First-principles data

[r²SCAN] Rb2Na3H5 (C2/m): CBM effective mass = 0.58 m_e
[r²SCAN] NaYCdF6 (P3): CBM effective mass = 0.61 m_e